Within r2SCAN, wurtzite CdTe (P6_3mc) is found to have an energy relative to zinc blende of 3.15 meV/atom.